Calculated properties

Measurements on CdTe (F-43m) find a defect level above the valence band of 0.107 eV (for Ag, acceptor, Cd site) and a defect level above the valence band of 108 meV (for Ag, substitutional acceptor, photoluminescence). When the Ag_Cd defect in zinc-blende cadmium telluride in F4̄3m (total spin moment of 1 μB in the 0 charge state and 0 μB in the -1 charge state) is calculated with HISS (remark: this method missed its lab check), the transition level above valence band (0/-1) is 0.17 eV and the transition level below conduction band (0/-1) is 1.68 eV. When Si–Si bond scission in SiH₃-SiH₃ (Si cluster model) by aqueous HF₂⁻ (explicit solvation by 2 further H2O, 1 mol dm⁻³ etchant, by an associative mechanism) is calculated with PBE0-D3(BJ)/SMD//B3LYP-D4 (remark: this method missed its lab check), the Gibbs energy barrier at 25 °C (largest rise from the reactants or any minimum reached first) is 102.0 kJ/mol and the log10 of the Eyring rate per bond in s⁻¹ (25 °C, 1 mol/L of etchant) is -5.1. We ran r2SCAN+rVV10 on a Pca2_1 HfO₂ (001) slab in vacuum (6 cation layers) (c-axis polarization, (1×2) surface cell, passivated with 2 OH⁻ at the positive polar face and 2 H⁺ at the negative polar face, 1 Ta on Hf sites plus 1 N on O sites in a 52 Å² cell, dopants in the top cation layer at the negative polar face) (remark: not checked against measurements) and found that its mean effective coordination number of Ta is 4.1. We ran r2SCAN+rVV10//rev-vdW-DF2 on HCl adsorbed on Al-terminated D023-ZrAl₃(110) (remark: the same calculation in rev-vdW-DF2 missed its lab check) and found that its adsorption energy (negative if bound) is -0.25 eV. We ran r2SCAN meta-GGA on MgZnO2 (Pmc21) with W on 12.5% of the Zn sites (2.6×10²¹ cm⁻³) (ordered alloy, periodic array of neutral dopants, at the undoped r2SCAN lattice, site symmetry m, no spin-orbit coupling) (remark: not checked against measurements; the host is distorted throughout the cell; another form is close in energy, and other methods may prefer it; the valence band edge is ill-defined) and found that its mean energy of the second-lowest minority-spin W d level in the conduction band (above the valence band edge) is 7.29 eV, its bottom of the second-lowest minority-spin W d level in the conduction band (above the valence band edge) is 6.21 eV, its top of the second-lowest minority-spin W d level in the conduction band (above the valence band edge) is 8.79 eV, its filling of the second-lowest minority-spin W d level in the conduction band is 0.0 % and its share on W of the second-lowest minority-spin W d level in the conduction band is 34 %. When a surface Hf atom (bonded to 5 O, and to F of the adsorbate; 0.9 Å below the adsorbate-free surface's top heavy atom) beside intact adsorbed NF3 on bare monoclinic HfO2(001) (coverage 0.95 per nm²) is calculated with PBEsol ΔSCF on r2SCAN+rVV10 geometries (remark: its lab check passed, but had no case like this; the surface is metastable, as it has a lower form; at best metastable, as a reacted form is lower; less sure for a transition metal in a compound), the core-level Hf 4f7/2 binding-energy shift (relative to the substrate's own line) is 0.13 eV. We ran r2SCAN molecular dynamics on one impact of a neutral 50 eV Ar atom on initially bare TiN(100), after adding 8.4 Cl per nm² (incident along the normal, aimed at a point 0.1 Å from the highest atom, which is Cl, on a line that passes 0.10 Å from Cl 2.2 Å above the top and 0.10 Å from Ti at the top, slab at 0 K, at the moment of the greatest force on the projectile) (remark: one trajectory, not a mean) and found that its force on the projectile is 75.6 eV/Å, its distance from the projectile to the nearest Cl atom is 1.33 Å, its depth of the projectile (below the host's highest atom, negative above it) is -3.30 Å and its kinetic energy of the projectile is 14.98 eV. When atomic B adsorbed on Mo(110) precovered with 24.0 B per nm² (1.75 nm² cell) is calculated with optB88-vdW//rev-vdW-DF2 (remark: the same calculation in rev-vdW-DF2 missed its lab check on clean surfaces; the search may have missed a lower arrangement of the layer; the clean surface's cell may differ in width), the change in adsorption energy from the clean surface (positive if weaker) is -1.02 eV. We ran r2SCAN meta-GGA on a Ga atom (bonded to 4 O at 1.82 to 1.92 Å) in non-crystalline Ga-Zn oxide of metal composition Ga:Zn = 5:1 (pristine structure from quench run 7) (remark: such values missed their lab check; a learned potential made the glass) and found that its quadrupole coupling C_Q of ⁷¹Ga is 18.1 MHz and its field-gradient asymmetry η is 0.40. We ran r2SCAN meta-GGA on interstitial N next to a vacancy of Al in Al2Ti in Cmmm (vacancy on the 4j Al site, with the a axis shorter than b) and found that its relaxation volume (216-site supercell) is 0.4 Å³, its distance from the defect atom to the nearest Al atom is 1.94 Å, its distance from the N defect atom to the center of the vacant site is 2.12 Å and its Bader charge of the N defect atom is -2.22 e. When Pd on Al's site in Al8SbAs7 in F-43m (an ordered alloy, on the 16e site with 3 As + 1 Sb neighbours at a mean 2.49 Å) is calculated with HSE06 hybrid DFT, the highest stable charge is 1 e. We ran HSE06 ΔSCF on r2SCAN+rVV10 geometries on an F atom (bonded to W; F-W 1.95 Å; one of 2 alike) of intact adsorbed WF6 on bare, unpassivated (101̄0) GaN (coverage = 1.01/nm2) (remark: not checked against measurements; partly dissociated, with a bond stretched by over 18%; less sure, as electrons probably drifted into a level that the hole pulls down) and found that its core-level F 1s binding-energy shift (relative to F bonded to W in gaseous WF6) is -3.69 eV. When interfacial Cu in the Ir(111)/Si₃N₄(0001) coincidence interface (beta polymorph of Si₃N₄) (one solute per 1.60 nm² of interface, lattice-matched at 25:3 surface cells with a 30° twist, mismatch strain of 3.2% and 3.2% taken up by Si₃N₄) is calculated with r2SCAN meta-GGA (remark: this method missed its lab check; an idealized interface, with no sites tried inside the Si3N4; the fracture surfaces are metastable; includes a transfer of charge that parted faces wouldn't have), the Rice-Wang change in the work of separation per solute atom (negative if embrittling) (solute on the Si3N4 fracture surface) is 0.91 eV and the change in the work of separation per area (solute on the Si3N4 fracture surface) is 0.09 J/m². We ran r2SCAN molecular dynamics on the recoil ejection of RuCl from the surface of clean Ru(0001) surface after addition of 4.0 Cl/nm² (kick along the outward normal to the group fragment of 1 Ru and 1 Cl as a whole with ligands that it shared with its neighbours, which has 9 Ru-Ru and 2 Cl-Ru bonds to the surface and whose Ru lies 1.95 Å below the highest atom, 0.76 nm² cell at 0 K, one trajectory after a recoil of 9.425 eV) and found that its magnetic moment within the fragment of 1 Ru and 1 Cl's atomic spheres (at 154.68 fs) is 3.17 μB, its magnetic moment within the fragment of 1 Ru and 1 Cl's atomic spheres (at 199.32 fs) is 3.03 μB and its magnetic moment within the fragment of 1 Ru and 1 Cl's atomic spheres (at 257.37 fs) is 2.89 μB. We ran HSE06 on r2SCAN geometries on an O atom (bonded to 2 In and 1 Ga at 1.82 to 2.21 Å) in non-crystalline In-Ga oxide of metal composition In:Ga = 1:2 (pristine structure from quench run 8) (remark: such values missed their lab check; a learned potential made the glass) and found that its quadrupole coupling C_Q of ¹⁷O is 5.49 MHz. When V_O + F near the interface of a-ZrO₂ on a-Al₂O₃ (0.1 angstroms inside the Al₂O₃ (amorphous) from interface 1) is calculated with r2SCAN meta-GGA (remark: one site in one model; the defect moves or rebonds away from this site; a lower structure may be missing; includes a wider rearrangement of the stack; not checked against measurements), the binding energy (positive if bound) relative to a free F atom (charge +2 before and after) is 2.05 eV, the binding energy (positive if bound) relative to a free F atom (Fermi level at the VBM of amorphous ZrO2) is 2.19 eV and the binding energy (positive if bound) relative to a free F atom (Fermi level at mid-gap of amorphous ZrO2) is 4.19 eV. We ran RPBE on rescaled rev-vdW-DF2 geometries on a layer of atomic F on the Al-terminated NiAl(100) surface (10.6 F atoms/nm²) (remark: the same calculation in rev-vdW-DF2 missed its lab check on pure metals; the clean slab may be magnetic; metastable, as a structure with a displaced host atom lies lower) and found that its mean adsorption energy per F atom (F taken from gaseous HF minus ½ H2, negative if exothermic) is -1.74 eV. When Si diffusion in bulk W is calculated with DFT (PBEsol) (remark: the same calculation in r2SCAN missed its lab check), the activation energy including any defect formation is 4.98 eV. We ran transition-state theory with Eckart tunneling on ωB97M-V//ωB97X-D3(BJ) on the vapor-phase ligand metathesis of CrO₂Cl₂ with SiH₂Cl₂ giving CrH(O)₂Cl and SiHCl₃ (remark: not checked against measurements) and found that its log10 of the rate constant in cm³ molecule⁻¹ s⁻¹ (100 °C, high-pressure limit) is -29.7, its log10 of the rate constant in cm³ molecule⁻¹ s⁻¹ (200 °C, high-pressure limit) is -26.6, its log10 of the rate constant in cm³ molecule⁻¹ s⁻¹ (300 °C, high-pressure limit) is -24.5 and its log10 of the rate constant in cm³ molecule⁻¹ s⁻¹ (400 °C, high-pressure limit) is -23.1. We ran r2SCAN+rVV10 on a ferroelectric Pca2_1 HfO₂(001) film sandwiched between O-terminated RuO₂(100) electrodes under short-circuit conditions (8 cation planes thick, rutile RuO2 strained to fit the film, abrupt single-domain model, polarization counted from cubic fluorite, polarized from bottom to top, with one O moved from the film's outermost layer into the electrode at the top interface, one per 79 Å², neutral cell, planes counted from the interface that the polarization points away from) (remark: not checked against measurements; an electrode reconstructed) and found that its out-of-plane polar cation-anion offset in cation plane 2 is 0.12 Å, its out-of-plane polar cation-anion offset in cation plane 3 is 0.19 Å, its out-of-plane polar cation-anion offset in cation plane 4 is 0.19 Å, its out-of-plane polar cation-anion offset in cation plane 5 is 0.20 Å, its out-of-plane polar cation-anion offset in cation plane 6 is 0.20 Å and its out-of-plane polar cation-anion offset in cation plane 7 is 0.20 Å. When an O atom (bonded to 3 Hf at 2.06 to 2.19 Å; 3.7 Å from the defect's centre; 1.9 Å into the amorphous HfO2 from the interface) at a Ge dangling bond (backed by three Ge) (charge 0; spin moment 1 μB; 0.4 Å into the Ge from the interface) in a stack of Ge(001)–HfO₂ interface is calculated with PBEsol ΔSCF on HSE06 geometries (remark: atoms' shifts narrowly missed their lab check; one small model of the interface; includes a wider rearrangement of the stack), the initial-state part of the O 1s shift (relative to the same atom without the defect) is 0.25 eV and the final-state (screening) part of the O 1s shift (relative to the same atom without the defect) is 0.01 eV. We ran a mean-field microkinetic model on r2SCAN+rVV10//rev-vdW-DF2 (worse than guessing on published processes) on thermal atomic layer deposition of nickel on Ni(111) from Ni(dmap)2 and O₃, dosed in that order (doses: 10 Pa for 2 s then 100 Pa for 10 s, with 5 s purges, dmap: 1-dimethylamino-2-propoxide) (remark: this model missed its lab check; the growth of metal is probably false, as such processes give oxides; the model has no sink for the precursor's carbon, so any that stays limits growth; saturation is unsure, as dense layers rebuild the surface) and found that its lowest temperature of the ALD window (scanned from 50 to 400 °C) is 225 °C. We ran transition-state theory with Eckart tunneling on ωB97M-V//ωB97X-D3(BJ) on the vapor-phase ligand metathesis of TiF₄ with In(CH₃)₃ giving Ti(CH₃)F₃ and In(CH₃)₂F (remark: not checked against measurements; a lower saddle may exist; overstated, as the saddle lies below the reactants) and found that its log10 of the reaction probability per collision (100 °C, high-pressure limit) is -8.6, its log10 of the reaction probability per collision (200 °C, high-pressure limit) is -6.8, its log10 of the reaction probability per collision (300 °C, high-pressure limit) is -6.2 and its log10 of the reaction probability per collision (400 °C, high-pressure limit) is -6.0. When an O atom (bonded to 1 In, 2 Ga and 1 Zn; 3.92 Å from the defect) at interstitial H (charge +1; as a hydroxyl; nearest metals Zn at 2.5 Å, Zn at 2.6 Å, In at 2.8 Å, In at 2.8 Å and In at 3.2 Å) in amorphous In-Ga-Zn oxide (In:Ga:Zn = 2:1:2) is calculated with r2SCAN meta-GGA (remark: not checked against measurements; a learned potential made the glass; includes a lasting rearrangement of the glass; without the cell's charged background, about 0.2 eV higher per unit of positive charge; with the core hole its sign may differ), the initial-state O 1s binding-energy shift (relative to its element's mean in the defect-free film) is 1.03 eV and the initial-state O 1s binding-energy shift (relative to the same atom without the defect) is -0.12 eV.